Simulation summary

kappa-Ga2O3 (Pna21)
functional: DFT (r2SCAN)
powder SHG coefficient: 0.24 pm/V
maximum SHG coefficient d for parallel pump and harmonic polarizations: 0.41 pm/V
nonlinear optical Miller delta δ_M: 0.010 pm/V